DFT results

Calculations on BaPb intermetallic [P6_3/mmc, hexagonal] with MACE-MPA-0 (machine-learned potential) yield a formation energy from the elements of -0.42 eV/atom. In the lab, BaPb (Cmcm) shows a formation enthalpy of -150 kJ/mol.
With DFT (r2SCAN), we obtain for Ag2ZnGeS4 [I-42m] a formation energy from the elements of -0.46 eV/atom. As measured, Ag2ZnGeS4 (phase not stated) has a formation enthalpy of -449.2 kJ/mol (298 K).
With DFT (PBEsol), we obtain for the scandium bismuth selenide Sc5BiSe4 [Immm, orthorhombic] a formation energy from the elements of -1.46 eV/atom.
Calculations on NbIr2Co intermetallic [Cmcm, orthorhombic] with rMS-RPBEl (remark: doubtful: it includes the strain energy of another functional's geometry) yield a formation energy from the elements of -0.50 eV/atom.
Calculations on Al4ZrGeO10 [Amm2, orthorhombic] with DFT (r2SCAN) yield a formation energy from the elements of -3.08 eV/atom.
With MS1, we obtain for the yttrium scandium thallium telluride YScTl2Te4 [P2/m, monoclinic] a formation energy from the elements of -1.04 eV/atom.
With DFT (PBEsol), we obtain for CoNiAl2 intermetallic [P2_1/m, monoclinic] a formation energy from the elements of -0.37 eV/atom.
Calculations on InScN2 [P3m1] with AM05 (remark: doubtful: it includes the strain energy of another functional's geometry) yield a formation energy from the elements of -0.82 eV/atom.
Calculations on BaAsP2 [P-1] with DFT (PBEsol) yield a formation energy from the elements of -0.67 eV/atom.
With WC, we obtain for a two-dimensional structure of ordered CdS0.5Se0.5 (remark: doubtful: it includes the strain energy of another functional's geometry) a formation energy from the elements of -0.37 eV/atom.
With DFT (r2SCAN), we obtain for Ti2V3Rh intermetallic [R-3m, rhombohedral] a formation energy from the elements of -0.31 eV/atom.
With DFT (PBEsol), we obtain for ordered InAs0.5Sb0.5 [F-43m, cubic] a formation energy from the elements of -0.11 eV/atom.
Calculations on the calcium platinum germanide CaPtGe2 [R-3m, rhombohedral] with MACE-MPA-0 (machine-learned potential) yield a formation energy from the elements of -0.68 eV/atom.
Calculations on Al6MoO12 [R-3] with DFT (r2SCAN) yield a formation energy from the elements of -2.96 eV/atom.
Calculations on Ge4Se3Te [Pm] with DFT (LDA) (remark: doubtful: it includes the strain energy of another functional's geometry) yield a formation energy from the elements of -0.14 eV/atom.
With PET-MAD-S 1.6 (machine-learned potential), we obtain for LuSc3In2F14 [Imm2] a formation energy from the elements of -3.81 eV/atom.
Calculations on CsBS2 [Immm, orthorhombic] with PET-OMat-S (machine-learned potential) yield a formation energy from the elements of -0.88 eV/atom.
Calculations on Pt2CuZn [I4/mmm] with TM yield a formation energy from the elements of -0.37 eV/atom.
Calculations on the lead zirconium oxide Pb2ZrO6 [P-3m1, trigonal] with MACE-MPA-0 (machine-learned potential) yield a formation energy from the elements of -1.73 eV/atom.
Calculations on TiIrGa5 intermetallic [P4/mmm, tetragonal] with PET-OMat-S (machine-learned potential) yield a formation energy from the elements of -0.37 eV/atom.
Calculations on Fe2MnPt intermetallic [Fm-3m, cubic] with DFT (r2SCAN) yield a formation energy from the elements of -0.12 eV/atom.
Calculations on the titanium vanadium indium germanide TiV3In2Ge2 [P3m1, trigonal] with DFT (LDA) yield a formation energy from the elements of 0.06 eV/atom.
With optB88-vdW, we obtain for Au4CuIn4 intermetallic [I-42m, tetragonal] (remark: doubtful: it includes the strain energy of another functional's geometry) a formation energy from the elements of -0.10 eV/atom.
Calculations on Cu2InBi intermetallic [Pmm2, orthorhombic] with DFT (r2SCAN) yield a formation energy from the elements of 0.28 eV/atom.
With DFT (r2SCAN), we obtain for the lithium bismuth tantalum oxide LiBi4Ta3O14 [C2/c, monoclinic] a formation energy from the elements of -2.30 eV/atom.
With DFT (r2SCAN), we obtain for V10Si6C [P-31m, trigonal] a formation energy from the elements of -0.69 eV/atom.
Calculations on MnAl6Pb2 intermetallic [P-62m, hexagonal] with hybrid DFT (HSE06) (remark: doubtful) yield a formation energy from the elements of 0.22 eV/atom.
Calculations on Zn2SeO [P-4m2, tetragonal] with hybrid DFT (HSE06) yield a formation energy from the elements of -1.06 eV/atom.
Calculations on Cs2CdAsH [P2_1/m, monoclinic] with DFT (r2SCAN) yield a formation energy from the elements of -0.43 eV/atom.
Calculations on AuCu2Sn3 intermetallic [P6_3/mmc, hexagonal] with SevenNet-0 (machine-learned potential) yield a formation energy from the elements of -0.10 eV/atom.
With HSE06+D3(BJ), we obtain for TiMo2S2Se4 [P3m1] (remark: doubtful: it includes the strain energy of another functional's geometry) a formation energy from the elements of -0.94 eV/atom.
With hybrid DFT (HSE06), we obtain for the tungsten vanadium chromium nitride WV2CrN4 [Cmmm, orthorhombic] (remark: doubtful: it includes the strain energy of another functional's geometry) a formation energy from the elements of -0.85 eV/atom.